Computed values

Calculations on the Ga vacancy (V(Ga)) in InGaZnO4 [P2/m] (with its cations ordered, net spin 0 μB at charge -1 and 1 μB at charge -2, in a metastable form at charge -1) with DD-r2SCAN (remark: one charge is never the lowest (negative U); the same atoms are lower as another defect; a lower electronic state was found) yield a transition level above valence band (-1/-2) of 0.17 eV and a transition level below conduction band (-1/-2) of 3.91 eV.